First-principles data

learned potential, on a structure that it relaxed and DFT didn't predicts that the AgFeMo2O8(001) surface (No. 15) has a ML-potential ΔE_ads(H2O) on the ML-relaxed, not DFT-relaxed, structure of -0.98 eV, a ML-potential ΔE_ads(NH3) on the ML-relaxed, not DFT-relaxed, structure of -1.41 eV and a MLIP adsorption energy difference (H2O minus NH3) on an MLIP-relaxed structure without DFT relaxation of 0.44 eV.